Calculated properties

PBEsol (partly with r2SCAN force constants) + T-matrix and Boltzmann transport run on ZnInGaO4 (indium gallium zinc oxide) (space group R3m), Si_In, ordered approximant, net defect charge +1 e, 1×10²⁶ defects/m³, e-ph scattering omitted (remark: the same calculation in r2SCAN missed its lab check on dopants that give free carriers; the defect's scattering is probably a little low; the real, disordered material conducts heat much less well) finished: lattice thermal conductivity at 300 K (along c) = 15.4 W/(m K)
r2SCAN + T-matrix and Boltzmann transport run on 4H-silicon carbide, Rh_C, 4H crystal, defect of charge -1, Rh sitting off the k-type C lattice site, carrier-phonon scattering omitted, orientation-averaged (remark: this method missed its lab check on dopants that give free carriers; the defect's scattering is probably a little low; rough, as it's largely extrapolated to long waves) finished: lattice thermal conductivity at 300 K (1e21 defects/cm³) = 50.1 W/(m K)
HSE06 (partly with r2SCAN force constants) + T-matrix and Boltzmann transport run on ZnSe (zinc selenide), Sb_Zn, q = +1, defect density 1×10²⁰ cm⁻³, without phonon-carrier scattering (remark: the same calculation in r2SCAN missed its lab check on dopants that give free carriers; the defect's scattering is probably a little low; from a small supercell, whose images affect the defect strongly) finished: lattice thermal conductivity at 300 K (free paths limited by boundaries to 20 nm) = 3.17 W/(m K), lattice thermal conductivity at 300 K (free paths limited by boundaries to 100 nm) = 5.17 W/(m K), lattice thermal conductivity at 300 K (free paths limited by boundaries to 1000 nm) = 7.08 W/(m K)
PBEsol (partly with r2SCAN force constants) + T-matrix and Boltzmann transport run on AlN (aluminum nitride), Co_i, defect charge +1, spin moment 2 μB, concentration 1·10²⁰ cm⁻³, neglecting scattering by free electrons and holes (remark: the same calculation in r2SCAN missed its lab check on dopants that give free carriers; the defect's scattering is probably a little low; leaves out scattering by the defect's spin or reorientation) finished: lattice thermal conductivity at 300 K (perpendicular to c) = 141 W/(m K), lattice thermal conductivity at 300 K (along c) = 133 W/(m K)
PBEsol (partly with r2SCAN force constants) + T-matrix and Boltzmann transport run on beta-gallium oxide, Br_O, orientation-averaged, 1×10²⁰ cm⁻³ defects in the +1 charge state, three-coordinate oxygen site bonded to two octahedral gallium atoms, without scattering by free carriers (remark: the same calculation in r2SCAN missed its lab check on dopants that give free carriers; the defect's scattering is probably a little low) finished: lattice thermal conductivity at 300 K (free paths limited by boundaries to 20 nm) = 4.97 W/(m K), lattice thermal conductivity at 300 K (free paths limited by boundaries to 100 nm) = 7.65 W/(m K), lattice thermal conductivity at 300 K (free paths limited by boundaries to 1000 nm) = 11.3 W/(m K)
HSE06 (partly with r2SCAN force constants) + T-matrix and Boltzmann transport run on beta-silicon nitride, B_Si, charge-neutral paramagnetic centers with 1 unpaired electron, N_def = 1×10^20 cm^-3 (remark: the same calculation in r2SCAN missed its lab check; leaves out scattering by the defect's spin or reorientation; this method makes the pure crystal's conductivity far too high) finished: lattice thermal conductivity at 300 K (perpendicular to c) = 110 W/(m K), lattice thermal conductivity at 300 K (along c) = 227 W/(m K)
PBEsol (partly with r2SCAN force constants) + T-matrix and Boltzmann transport run on monoclinic hafnium oxide, Er_Hf, charge state -1, free-carrier scattering neglected, directionally averaged (remark: the same calculation in r2SCAN missed its lab check on dopants that give free carriers; the defect's scattering is probably a little low; the host's anharmonic force constants fit less well than usual) finished: lattice thermal conductivity at 300 K (1e17 defects/cm³) = 13.1 W/(m K), lattice thermal conductivity at 300 K (1e18 defects/cm³) = 13.1 W/(m K), lattice thermal conductivity at 300 K (1e19 defects/cm³) = 13.1 W/(m K), lattice thermal conductivity at 300 K (1e20 defects/cm³) = 12.7 W/(m K), lattice thermal conductivity at 300 K (1e21 defects/cm³) = 10.4 W/(m K)
HSE06 (partly with r2SCAN force constants) + T-matrix and Boltzmann transport run on α-alumina, F_i, +1 charge state, 1 × 10²⁰ defects per cm³, excluding scattering by free carriers, isotropic average (remark: the same calculation in r2SCAN missed its lab check on dopants that give free carriers; the defect's scattering is probably a little low; may not be converged in the phonon mesh) finished: lattice thermal conductivity at 300 K (with only the defect's force-constant change, as if it had no mass) = 28.8 W/(m K)
r2SCAN + T-matrix and Boltzmann transport run on rutile tin dioxide (space group P4_2/mnm), As_O, q = +3, As relaxed off-site to a vacancy–interstitial-like geometry, no electron–phonon scattering, defect density 1e20 cm⁻³ (remark: this method missed its lab check on dopants that give free carriers; the defect's scattering is probably a little low) finished: lattice thermal conductivity at 300 K (perpendicular to c) = 18.5 W/(m K), lattice thermal conductivity at 300 K (along c) = 27.1 W/(m K)
HSE06 (partly with r2SCAN force constants) + T-matrix and Boltzmann transport run on wurtzite GaN (space group P63mc), interstitial B, charge +1, no free-carrier scattering, averaged over directions (remark: the same calculation in r2SCAN missed its lab check on dopants that give free carriers; the defect's scattering is probably a little low) finished: lattice thermal conductivity at 300 K (1e17 defects/cm³) = 238 W/(m K), lattice thermal conductivity at 300 K (1e18 defects/cm³) = 235 W/(m K), lattice thermal conductivity at 300 K (1e19 defects/cm³) = 210 W/(m K), lattice thermal conductivity at 300 K (1e20 defects/cm³) = 126 W/(m K), lattice thermal conductivity at 300 K (1e21 defects/cm³) = 49.3 W/(m K)